{"formula": "clean amorphous Al2O3", "case": "surface Al atom (bonded to 3 O, and to C of the adsorbate; level with the adsorbate-free surface's top heavy atom) beside intact adsorbed InMe3, adsorption density 0.90 nm⁻²", "xc": "r²SCAN ΔSCF on r²SCAN+rVV10 geometries", "remark": "its lab check passed, but had no case like this; one small patch, and a learned potential made the glass; partly dissociated, with a bond stretched by over 18%; at best metastable, as a reacted form is lower", "core-level Al 2p3/2 binding-energy shift (relative to the substrate's own line) [eV]": -1.23, "initial-state part of the Al 2p3/2 shift (relative to the substrate's own line) [eV]": -1.33, "final-state (screening) part of the Al 2p3/2 shift (relative to the substrate's own line) [eV]": 0.10}
{"formula": "bare AlN(10-10)", "case": "surface Al atom (bonded to 3 N, and to Si of the adsorbate; 0.1 Å above the adsorbate-free surface's top heavy atom) beside the adsorbed product of the step Si2Cl6 → SiCl3* + SiCl3* (SiCl3 = trichlorosilyl), coverage 1.08 per nm²", "xc": "r²SCAN ΔSCF on r²SCAN+rVV10 geometries", "remark": "its lab check passed, but had no case like this; the product may have lower forms", "core-level Al 2p3/2 binding-energy shift (relative to the substrate's own line) [eV]": 1.26, "initial-state part of the Al 2p3/2 shift (relative to the substrate's own line) [eV]": 1.46, "final-state (screening) part of the Al 2p3/2 shift (relative to the substrate's own line) [eV]": -0.20}